Calculated properties

According to transition-state theory on RPBE with PBEsol's prefactor, a single Ti adatom at a square-microfacet (A-type) step on the Ru(0001) surface (remark: the same calculation in r2SCAN+rVV10 missed its lab check on barriers) has an on-terrace surface-diffusion hopping rate per path at 25 °C of 1.4e+07 s⁻¹, an on-terrace surface-diffusion hopping rate per path at 100 °C of 1.8e+08 s⁻¹, an on-terrace surface-diffusion hopping rate per path at 250 °C of 3.2e+09 s⁻¹ and an on-terrace surface-diffusion hopping rate per path at 400 °C of 1.6e+10 s⁻¹.